DFT results

rev-vdW-DF2 predicts that MoH2Cp adsorbed on Mo(111) has a net atoms-in-molecules (AIM) charge of the adsorbate of -0.62 e, a Δφ on adsorption at 1.2 nm² per adsorbate of -0.47 eV and a largest harmonic frequency of the adsorbed species of 3154 cm⁻¹. HSE06-D3(BJ)//r2SCAN+rVV10 gives the reaction O-H* + HfCp2Me2 → O-Hf(C5H5)Me2* + CpH (HfCp2Me2 = bis(cyclopentadienyl)dimethylhafnium) on OH-terminated amorphous SiO2 (4.1 OH nm⁻²) (lateral cell area: 1.45 nm²) (remark: r2SCAN+rVV10 missed its lab check on barriers; one patch of a glass that a learned potential made; the saddle may be that of another motion; the slab has a lower form) an activation energy from the adsorbed state of 1.64 eV and an apparent barrier (transition state vs. separated reactants) of 0.29 eV.